dissociation step *CHNC(CH3)NC → *CH3C(N)NC + *CH on the (110) facet of CoAl terminated by both Al and Co by harmonic transition-state theory on RPBE//rev-vdW-DF2 (remark: the program warned about an electronic state) => log10 of the backward rate constant in site⁻¹ s⁻¹ at 300 °C and unit coverages -2.4
*CCHCHCHC → *CHCHC + *CHC on the Si-terminated (111) facet of NiSi2 by harmonic transition-state theory on RPBE//rev-vdW-DF2 (remark: the surface itself rearranges; a lower minimum than the products' lies just after the saddle) => log10 of the backward rate constant in site⁻¹ s⁻¹ at 300 °C and unit coverages 3.7
SiHSiH(a) → 2 SiH(a) over Ru(10-11) by harmonic transition-state theory on optB88-vdW//rev-vdW-DF2 (remark: the same calculation in rev-vdW-DF2 missed its lab check on barriers) => log10 of the backward rate constant in site⁻¹ s⁻¹ at 300 °C and unit coverages 6.0
surface reaction Al(CH3CH(CH2)CH3)2(ads) + TaI5(ads) → Al(CH3CH(CH2)CH3)2I(ads) + TaI4(ads) on Al-terminated Al3Ta(110) by harmonic transition-state theory on optB88-vdW//rev-vdW-DF2 (remark: the same calculation in rev-vdW-DF2 missed its lab check on barriers; close to its periodic image, so may depend on the cell's size) => log10 of the backward rate constant in site⁻¹ s⁻¹ at 300 °C and unit coverages 1.8
reaction Rh(cod)(Cp)* → Rh(cyclo[CH2CH2CHCHCH2CHCHCH])(Cp)* + H* on Rh(111), cod: 1,5-cyclooctadiene by harmonic transition-state theory on r²SCAN+rVV10//rev-vdW-DF2 (remark: the same calculation in rev-vdW-DF2 missed its lab check on barriers; a bond is so stretched that an adsorbate may be little more than its pieces; the slab's lower magnetic state isn't used) => log10 of the backward rate constant in site⁻¹ s⁻¹ at 300 °C and unit coverages -10.5
reaction Al(MeCp)I2* → Al(MeCp)I* + I* on Al/Sc-terminated Al3Sc(111) by harmonic transition-state theory on optB88-vdW//rev-vdW-DF2 (remark: the same calculation in rev-vdW-DF2 missed its lab check on barriers; an adsorbate has partly split) => log10 of the backward rate constant in site⁻¹ s⁻¹ at 300 °C and unit coverages 10.8
reaction CpH* → (Cp)* + H* on Al-terminated γ-TiAl(110) by harmonic transition-state theory on RPBE//rev-vdW-DF2 => log10 of the backward rate constant in site⁻¹ s⁻¹ at 300 °C and unit coverages 2.6, log10 of the reaction probability per incident gas molecule at 300 °C -10.4
*Ru(PF3)2 → *Ru(PF3) + *PF3 on the Al-terminated (100) facet of RuAl by harmonic transition-state theory on r²SCAN+rVV10//rev-vdW-DF2 (remark: the same calculation in rev-vdW-DF2 missed its lab check on barriers; an adsorbate has partly split) => log10 of the backward rate constant in site⁻¹ s⁻¹ at 300 °C and unit coverages 1.7
the reaction MoO2F* → MoO2* + F* on Mo(110) precovered with 7.1 C per nm², 1.12 nm² cell by harmonic transition-state theory on r²SCAN+rVV10//rev-vdW-DF2 (remark: the same calculation in rev-vdW-DF2 missed its lab check on clean surfaces' barriers; the surface itself rearranges; the layer rearranges into a higher form than its reference, and a lower one may exist; the layer has a lower arrangement that the search missed; the barrier may be too high, as the path starts above the reactants' lowest state; the search may have missed a lower arrangement of the layer; may include a further rebuilding of the surface; DFT didn't follow the whole path) => log10 of the backward rate constant in site⁻¹ s⁻¹ at 300 °C and unit coverages -0.8
elementary step Mo(NH2)Br2* + H* → Mo(NH2)Br* + HBr* on β-Mo2N(001) with mixed Mo/N termination by harmonic transition-state theory on optB88-vdW//rev-vdW-DF2 (remark: the same calculation in rev-vdW-DF2 missed its lab check on barriers; the program warned about an electronic state; close to its periodic image, so may depend on the cell's size; no saddle, and the path may rise further) => log10 of the backward rate constant in site⁻¹ s⁻¹ at 300 °C and unit coverages 7.3
splitting of an adsorbed H2 molecule into 2 H adatoms on F-precovered Ir(111), F coverage 7.8 nm⁻², 1.03 nm² cell by harmonic transition-state theory on RPBE//rev-vdW-DF2 => log10 of the backward rate constant in site⁻¹ s⁻¹ at 300 °C and unit coverages 11.8, log10 of the reactive sticking coefficient at 300 °C, neglecting site blocking by the layer 0.0
decomposition of adsorbed Ta(NH)I3 to adsorbed Ta(NH)I2 and adsorbed I on the nitrogen-terminated (10-11) face of ε-TaN by harmonic transition-state theory on RPBE//rev-vdW-DF2 (remark: an earlier saddle may be higher; a reactant or product has no intact minimum) => log10 of the backward rate constant in site⁻¹ s⁻¹ at 300 °C and unit coverages 4.8
the reaction Si2H6* + Cl* → SiH3SiH2* + HCl* on Si-terminated TaSi2(10-12) by harmonic transition-state theory on RPBE//rev-vdW-DF2 (remark: a lower path, on which other bonds change too, may exist) => log10 of the backward rate constant in site⁻¹ s⁻¹ at 300 °C and unit coverages 2.9
reaction SiH2Cl2* → SiHCl2* + H* on Si-terminated ZrSi2(021) (axes c < a < b) by harmonic transition-state theory on RPBE//rev-vdW-DF2 => log10 of the backward rate constant in site⁻¹ s⁻¹ at 300 °C and unit coverages 2.4, log10 of the reaction probability per incident gas molecule at 300 °C -7.1
reaction Mo((CH3)3CN)2(N(CH3)2)2* → Mo((CH3)3CN)(N(CH3)2)2* + (CH3)3CN* on Si-terminated Mo3Si(110) by harmonic transition-state theory on RPBE//rev-vdW-DF2 (remark: the barrier may be far too high, as the path may not begin at the reactant's lowest pose) => log10 of the backward rate constant in site⁻¹ s⁻¹ at 300 °C and unit coverages -12.0, log10 of the reaction probability per incident gas molecule at 300 °C -28.9
*SiFI3 → *SiI3 + *F on the Ni/Si-terminated NiSi(111) facet by harmonic transition-state theory on RPBE//rev-vdW-DF2 (remark: the path may rise further; only an estimate, as no saddle converged; further bonds break past the saddle) => log10 of the backward rate constant in site⁻¹ s⁻¹ at 300 °C and unit coverages -4.3, log10 of the reaction probability per incident gas molecule at 300 °C -12.7